## monoclinic Mg₈IrAu₂ (C2/m)
DFT (r2SCAN) results
D(EF) with spin-orbit interaction: 0.35 per eV per atom

## Au2AlTe3 (Cc)
r²SCAN+rVV10 results
D(EF) with spin-orbit interaction: 0.42 per eV per atom

## monoclinic NbAu₈Al₂ (C2/m)
DFT (r2SCAN) results
D(EF) with spin-orbit interaction: 0.40 per eV per atom

## tetragonal TaW₃ (P4/mmm)
DFT (r2SCAN) results
D(EF) with spin-orbit interaction: 0.33 per eV per atom
E_coh (SOC): 7.67 eV/atom

## Zr3Ti2Sb3 (P63/mcm)
DFT (r2SCAN) results
D(EF) with spin-orbit interaction: 0.92 per eV per atom

## Y2ZrSb3 (I4/mmm)
r²SCAN+rVV10 results
D(EF) with spin-orbit interaction: 0.34 per eV per atom

## rhombohedral Hf₃Cr₂Mn₇ (R3̄m)
DFT (r2SCAN) results
D(EF) with spin-orbit interaction: 0.77 per eV per atom
E_coh (SOC): 4.00 eV/atom

## tetragonal HfCoGa₂ (I4mm)
DFT (r2SCAN) results
D(EF) with spin-orbit interaction: 0.41 per eV per atom